Calculated properties

PBE0-D3(BJ)//ωB97X-D3(BJ) predicts that the product complex of the gas-phase reaction Si(CH3)2(N(CH3)2)2 + B(OH)(OSiH3)2 → Si(CH3)2(N(CH3)2)(OB(OSiH3)2) + HN(CH3)2 (singlet; second reactant: a molecular model of boron's hydroxyl; surface modeled: silica) (remark: not checked against measurements) has an enthalpy relative to the separated reactants at 298 K of -121.8 kJ/mol.